CHC(CF2)O adsorbed on Cu(111)
functional: rev-vdW-DF2
smallest bond length between C of the adsorbate and Cu of the surface: 2.00 Å
smallest bond length between O of the adsorbate and Cu of the surface: 2.02 Å
intra-adsorbate C–H bond length: 1.10 Å
max. C-C bond length (adsorbate): 1.43 Å
intra-adsorbate C–O bond length: 1.35 Å
intra-adsorbate C–F bond length: 1.32 Å